DFT results

We ran r2SCAN+rVV10 on La2YB3N6 (P-1) and found that its heat of formation is -1.64 eV/atom.